| formula | space group | case | theory | remark | result |
|---|---|---|---|---|---|
| CdNSe3 | R-3, No. 148 | - | rVV10 | - | near-Fermi-level density of states (DOS, window half-width ≈ 0.2 eV) 0.200 states/eV per atom; G_Hill 13.67 GPa; Young's modulus (Voigt–Reuss–Hill average) 36.95 GPa; stiffness matrix element C11 90.76 GPa; stiffness matrix element C12 41.12 GPa; stiffness matrix element C13 26.46 GPa |
| 3R-NbSe2 | R3m | - | r2SCAN+D3(BJ) | - | near-Fermi-level density of states (DOS, window half-width ≈ 0.2 eV) 0.917 states/eV per atom; mean magnitude of the group velocity on the Fermi surface 2.354 10⁵ m/s |
| V3Ag4 | P6/mmm | - | r²SCAN | doubtful: the average over energy may be far from the value at the Fermi level itself, and can even change the other way | near-Fermi-level density of states (DOS, window half-width ≈ 0.2 eV) 0.662 states/eV per atom |
| ScGe2 (scandium digermanide) | Cmcm, No. 63 | (001) plane strained biaxially by +2% | AM05 | - | near-Fermi-level density of states (DOS, window half-width ≈ 0.2 eV) 0.436 states/eV per atom |